First-principles data

diffusion of the interstitial H along the coincidence interface of NiAl(110) with Ta-terminated WC-type TaN(0001), 13:20 heterointerface supercell, azimuthal angle 16.1°, misfit strain of 1.5% and -0.6% accommodated in TaN | RPBE (remark: the same calculation in r2SCAN missed its lab check; an idealized interface) | energy of the defect at the boundary minus that of the same defect in bulk NiAl: -0.83 eV
gas-phase dissociative ionization e⁻ + SnMe(OMe)2 → SnMe(OMe) + OCH3⁺ (rearranged) + 2 e⁻ | CCSD(T)//ωB97X-D3(BJ) (remark: not checked against measurements) | minimum energy thermochemically required for the reaction at 0 K: 9.00 eV
an extra Ni atom in amorphous LaAlO3, charge +3, Fermi level at mid-gap, mean over cells' lowest sites | DD-PBE0 on r2SCAN geometries (remark: not checked against measurements; a learned potential made the glass) | solution energy referenced to the isolated Ni atom: -1.26 eV
reaction Ti(N(CH3)2)3(Cp)* → Ti(N(CH3)2)3* + (Cp)* on Si-terminated C54-TiSi2(111) precovered with 8.8 Cl per nm², surface cell area 1.82 nm² | harmonic transition-state theory on r2SCAN+rVV10//rev-vdW-DF2 (remark: the same calculation in rev-vdW-DF2 missed its lab check on clean surfaces' barriers; the surface itself rearranges; the layer rearranges into a lower form than its reference; an adsorbed state may be short-lived; counts from the reactant's rearranged layer; may include a further rebuilding of the surface; a lower path may have been missed; may be too fast, as any rise to the separated fragments isn't counted) | lg(k_fwd/s⁻¹) at 200 °C: -4.5 | lg(k_fwd/s⁻¹) at 300 °C: -1.3 | lg(k_fwd/s⁻¹) at 400 °C: 0.9
Ca-doped polar orthorhombic Hf0.75Zr0.25O2 (Pca2₁) with Ca on 3.12% of cation sites and charge-compensating vacancies on 1.56% of O sites, stress-free, one Hf23Zr8CaO63 SQS, monodomain, 1 = long axis, 3 = polarization direction with fluorite as the nonpolar reference | DFT-r2SCAN (remark: not checked against measurements) | elastic stiffness C44: 89 GPa | elastic stiffness C55: 83 GPa | elastic stiffness C66: 120 GPa
reaction TiCp2* → Ti(Cp)* + (Cp)* on N/Ti-terminated TiN(100) | RPBE//rev-vdW-DF2 (remark: the saddle has no imaginary mode on a rigid slab; DFT didn't follow the whole path) | barrier height from the adsorbed reactant to the transition state: 0.55 eV
hydroxylated monoclinic ZrO2(001), with 7.5 bridging OH per nm², reaction O-H* + SiH3(NiPr2) → O-SiH3* + HNiPr2 (first ligand exchange), 1.07 nm² cell | HSE06-D3(BJ)//r2SCAN+rVV10 (remark: not checked against measurements; other bonds change too) | energy change on reactant adsorption (adsorbed minus separated): -1.18 eV | ΔE_rxn (separated reactants → separated products): -0.88 eV | pre-desorption reaction energy E_rxn (vs. separated reactants): -1.75 eV | desorption energy of the gas-phase product: 0.87 eV
Rh(111) (clean), band of the twist of NH2 bonded to N and Rh (mixed with the rock of NH2 bonded to N and Rh; one mode per cell) at the reacting site after the step N2H4 → NHNH2* + H* (N2H4 dissociates at a bond to H), cell area 1.0 nm² | rev-vdW-DF2 (remark: such values missed their lab check in r2SCAN+rVV10; the product may have lower forms) | harmonic frequency: 1183 1/cm
reactant complex of the gas-phase protolysis Pt(CH3)CpCl2 + HCl → PtCpCl3 + CH4, total electron spin 0 | ωB97X-D3(BJ) | entropy with respect to the infinitely separated reactants (298 K, 1 bar): -128.2 J/(mol K) | sum of Hirshfeld atomic charges Σq over the fragment from reactant 1: 0.08 e
amorphous InGaZnO_x (In/Ga/Zn molar ratio 3/2/1), O atom (bonded to 1 In, 1 Ga and 1 Zn at 1.82 to 2.16 Å), pristine, quenched model 4 | LAK on r2SCAN geometries (remark: such values missed their lab check; a learned potential made the glass) | ¹⁷O quadrupolar coupling constant C_Q: 4.30 MHz
reaction Ru(dmpd)2* → Ru(dmpd)* + dmpd* on Ru(10-15) precovered with 5.9 CO per nm², 1.69 nm² cell, dmpd: 2,4-dimethylpentadienyl | optB88-vdW//rev-vdW-DF2 (remark: the same calculation in rev-vdW-DF2 missed its lab check on clean surfaces' barriers; a lower path may have been missed; any barrier to entering the layer is left out; DFT didn't follow the whole path) | transition-state energy relative to the gas-phase reactant: -3.33 eV
vitreous Hf2Si2O5N2, reaction Hf-O + HBr → Hf-Br + H-O of one molecule with one Hf-O bond, a 2.24-Å bond chosen so that the product is low in energy, with 6 O on the attacked Hf and 1 Si plus 2 Hf on the leaving O at 98° and 142° to the bond | rev-vdW-DF2 on r2SCAN+rVV10 geometries (remark: the same calculation in r2SCAN+rVV10 missed its lab check on reaction energies; a learned potential made the glass; other bonds change too; the search is unsure in glasses with a metal; the molecule splits at another bond first) | energy change on reaction, starting from the free gas and the gas-free glass (negative when favoured): -0.90 eV
amorphous InGaZnO_x (In/Ga/Zn molar ratio 2/1/2), In atom (bonded to 5 O at 2.15 to 2.27 Å), pristine, quenched model 6 | LAK on r2SCAN geometries (remark: such values missed their lab check, which had only other elements; a learned potential made the glass) | QCC C_Q for In-115: 193 MHz
slab model of the orthorhombic Pca21 HfO2 (010) surface (free-standing, 6 cation layers), polar axis [001], F-substituted surfaces, 2 O per 26 Å² on each face exchanged for 2 F apiece | r2SCAN+rVV10 (remark: not checked against measurements; the bare film is only metastable; it may have no barrier to the lower form; only metastable) | energy of the exchange reaction between the bare film and HF, evolving H2O, per O replaced by 2 F (negative if exothermic): -2.765 eV | Δ(E_vac − E_VBM) relative to the bare film (bulk VBM, mean of the two faces): -0.17 eV
single Pb atom on freestanding 1H-phase MoTe2 monolayer with two Te vacancies on opposite faces at nearest sites, at its landing site | r2SCAN+rVV10 (remark: this method missed its lab check) | atom-to-midplane distance of the sheet: 2.52 Å
ordered Mg0.125Zn0.875Se (F-43m, No. 216), P_{Zn} center, ordered alloy, 24g site with 4-fold Se coordination, mean distance 2.46 Å, atoms exchanged with the pure elemental phases | rev-vdW-DF2 with HSE06 band edges (remark: not checked against measurements) | formation energy with the Fermi level at midgap: 3.05 eV | stable charge state q at midgap EF: 1 e
interstitial hydrogen near the SiO2/Ge(001) heterointerface, 1.0 Å deep in the amorphous SiO2 measured from interface #2, number of O bonds 1 for charge +1 e and 1 for charge -1 e | DFT-HSE06 (remark: one site in one model; includes a wider rearrangement of the stack; the H stays a proton, with its electrons on the stack's own atoms; this method missed its lab check) | ε_vert(-1→0) − EV(Ge): 0.01 eV | lattice relaxation energy following the vertical -1 → 0 transition: 0.56 eV | offset ΔQ of the potential energy minima in the configuration coordinate diagram, 0/-1: 6.9 amu^½ Å
an O vacancy with added H near the interface of amorphous HfO2 on amorphous Al2O3, 5.5 Å into the amorphous HfO2 from interface 1 | HISS (remark: one site in one model; includes a wider rearrangement of the stack; not checked against measurements) | H binding energy at fixed charge state q = +1 (free-atom reference, positive = bound): 3.73 eV | binding energy Eb referenced to an isolated H atom, positive for a bound state, for the Fermi level at the conduction band minimum of amorphous HfO2: 2.20 eV
aqueous-phase In(OH)2(H2O)-OIn(OH)2(H2O), dash indicates the target bond, before onset of attack | B3LYP-D4/C-PCM | In(central)–O(leaving) bond length: 2.160 Å
free-standing (101) slab of tetragonal (P42/nmc) ZrO2 with 6 cation layers, hkl for a 3.6 × 3.6 × 5.2 Å cell, adsorbate-free, 1 Zr → Mg substitution + 1 O vacancy per 45 Å² cell, Mg in cation layer 2 (surface = 1) | r2SCAN+rVV10 (remark: not checked against measurements) | mean CN_eff(Mg): 6.0 | average Mg bond length: 2.157 Å | average q_Bader(Mg): 1.72 e | minimum Mg–oxygen vacancy separation: 4.21 Å | mean per-bond change in bond vector at large distances from the dopants: 0.02 Å
gaseous RhClF2 | ωB97X-D3(BJ) | μ_tot: 1.71 D
SiH3SiH2SiH2–H bond-breaking step Si3H8* → SiH3SiH2SiH2* + H* on Ni-terminated δ-Ni2Si(100) (b < a < c) with 5.7 Cl nm⁻² preadsorbed, surface cell area 1.05 nm² | harmonic transition-state theory on optB88-vdW//rev-vdW-DF2 (remark: the same calculation in rev-vdW-DF2 missed its lab check on clean surfaces' barriers; an adsorbed state may be short-lived; it may split as it lands) | lg(k_fwd/s⁻¹) at 200 °C: 8.2 | lg(k_fwd/s⁻¹) at 300 °C: 8.7 | lg(k_fwd/s⁻¹) at 400 °C: 9.0
IrO2 (P42/mnm, No. 136), Ar_{i} migration, along [001], the fastest diffusion direction | r2SCAN+rVV10 + harmonic transition-state theory on rescaled r2SCAN geometries and vibrations (remark: not checked against measurements; the small cell strains the saddle, raising its energy; most of the impurity would be trapped at vacancies, so a measured diffusivity would be lower) | common logarithm of the diffusion constant in m² s⁻¹ at 100 °C: -9.8 | common logarithm of the diffusion constant in m² s⁻¹ at 400 °C: -8.4 | common logarithm of the diffusion constant in m² s⁻¹ at 800 °C: -7.8 | apparent activation energy of the diffusion coefficient at 400 °C: 0.23 eV | log10 of the diffusion pre-exponential factor D0 (m²/s) at 400 °C: -6.7
h-BN (P63/mmc, No. 194), C_{B}–Vac_{N} complex, at the measured lattice, charge +1, spin 1/2, about C2v symmetry, nucleus: B with 2 N at 1.42 to 1.47 Å, 2.66 Å from the atom with the most spin, mean of 2 alike | DFT-HSE06 (remark: in a test radical the isotropic part was over 25% off the all-electron value) | ¹¹B Fermi contact term A_iso: 110 MHz | b(¹¹B) (A∥ = a + 2b): 8.35 MHz